DFT results

r2SCAN predicts that gamma''-NbNi3 in I4/mmm has an averaged Nb self-IFC of 198 N/m and an averaged Ni self-IFC of 137 N/m.
r2SCAN+rVV10 gives monoclinic ordered SnSe1.5S0.5 in Pm an averaged Sn self-IFC of 156 N/m, an averaged Se self-IFC of 110 N/m and an averaged S self-IFC of 107 N/m.
r2SCAN predicts that hexagonal YHSe in P-6m2 has an averaged Y self-IFC of 159 N/m, an averaged H self-IFC of 61 N/m and an averaged Se self-IFC of 120 N/m.
r2SCAN+rVV10 gives orthorhombic GeAsTe in Pnna an averaged Ge self-IFC of 175 N/m, an averaged As self-IFC of 135 N/m and an averaged Te self-IFC of 105 N/m.
r2SCAN predicts that PbBi2CdO6 in R3 has an averaged Pb self-IFC of 314 N/m, an averaged Bi self-IFC of 172 N/m, an averaged Cd self-IFC of 135 N/m and an averaged O self-IFC of 129 N/m.
r2SCAN predicts that cubic Ge3N4 (germanium(IV) nitride) in I-43d has an averaged Ge self-IFC of 461 N/m and an averaged N self-IFC of 361 N/m.
r2SCAN predicts that tetragonal Al2CS in P-4m2 has an averaged Al self-IFC of 226 N/m, an averaged C self-IFC of 289 N/m and an averaged S self-IFC of 182 N/m.
r2SCAN gives orthorhombic CsH2PO2 (cesium hypophosphite) in Pnma an averaged Cs self-IFC of 33 N/m, an averaged H self-IFC of 137 N/m, an averaged P self-IFC of 916 N/m and an averaged O self-IFC of 328 N/m.
r2SCAN gives Zr2Te in Pnma an averaged Zr self-IFC of 132 N/m and an averaged Te self-IFC of 168 N/m.
r2SCAN predicts that η-carbide Co6W6C has an averaged W self-IFC of 216 N/m, an averaged Co self-IFC of 200 N/m and an averaged C self-IFC of 279 N/m.
r2SCAN gives tetragonal Ga4AuCu in P4/mmm an averaged Cu self-IFC of 119 N/m, an averaged Au self-IFC of 117 N/m and an averaged Ga self-IFC of 85 N/m.
r2SCAN gives SrHfTeO6 in P-31c an averaged Sr self-IFC of 93 N/m, an averaged Hf self-IFC of 394 N/m, an averaged Te self-IFC of 756 N/m and an averaged O self-IFC of 227 N/m.
r2SCAN+U gives orthorhombic MnZnMg14O16 in Pmmm an averaged Mg self-IFC of 184 N/m, an averaged Zn self-IFC of 162 N/m, an averaged Mn self-IFC of 196 N/m and an averaged O self-IFC of 191 N/m.
r2SCAN+U+rVV10 gives rhombohedral chromium(III) bromide an averaged Cr self-IFC of 189 N/m and an averaged Br self-IFC of 90 N/m.
r2SCAN predicts that orthorhombic InCuLa2S5 in Cmc21 has an averaged La self-IFC of 111 N/m, an averaged Cu self-IFC of 71 N/m, an averaged In self-IFC of 101 N/m and an averaged S self-IFC of 103 N/m.
r2SCAN predicts that monoclinic Sr3P14 in P21/c has an averaged Sr self-IFC of 47 N/m and an averaged P self-IFC of 176 N/m.